crystal	space group	theory	remark	Rb3TlCl4–Cs3TlCl4 mixing energy (I4/mmm endmembers as reference) [meV per atom]
Cs2RbTlCl4	I4/mmm	r2SCAN+D3(BJ)-ATM	doubtful: the cell and its end members may not have kept one structure	12.72